DFT-PBEsol gives MgPd$_2$Cu (No. 225) (remark: without LO-TO splitting) a highest-frequency Γ mode without LO–TO splitting of 295 cm^-1. vdW-DF2 gives MgCdGe2As4 (I-4) (at 1 GPa) a cell volume per atom of 27.6 Å3/atom. r²SCAN+rVV10 gives Mg4ZnO5 (I4/mmm) (remark: doubtful: it includes the strain energy of another functional's geometry) a heat of formation of -2.80 eV atom⁻¹. DFT (LDA) gives graphite (C) (P63/mmc) (+1% uniaxial strain along [1-100]) (remark: without LO-TO splitting) a highest-frequency Γ mode without LO–TO splitting of 1603 cm^-1. In the lab, unstrained C (graphite, P63/mmc) shows a highest zone-centre phonon of 1588 cm⁻¹ (E2u intralayer mode, IR active, infrared reflectance). PET-OMat-S+D3(BJ) (machine-learned potential) predicts that ordered AlP$_{0.5}$As$_{0.5}$ (No. 122) has a compression modulus of 81 GPa. MACE-MPA-0 (machine-learned potential) predicts that PbMgSnS$_3$ (No. 156) has a lowest optical phonon frequency at Γ (imaginary shown as negative) of 44.70 cm^-1. DFT-r2SCAN predicts that CsCuCdTe$_2$ (No. 67) has a theoretical density of 5.224 g/cm³, an average distance from each atom to its closest neighbor of 2.827 Å, an a of 6.962 Å, a unit cell dimension b of 15.45 Å, a unit-cell edge length c of 6.668 Å and an average distance from the Te site to its first coordination shell of 2.435 Å. DFT (LDA) gives AlNbO$_4$ (aluminium niobate) (No. 30) (remark: doubtful) an electron band mass of 3.08 mₑ.